Cs₂RbI₃Br₆ (C2/m) was studied in DFT (PBEsol), where its E_mix (ref. CsIBr₂ and RbIBr₂, both R3̄m) equals 0.242 meV/atom.